First-principles data

compound	system	theory	density of states N(E) averaged over approximately E$_F$ ± 0.4 eV [states/eV per atom]
hexagonal titanium diboride	In-on-Ti substitution, 1/8 substitution	HSE06	0.114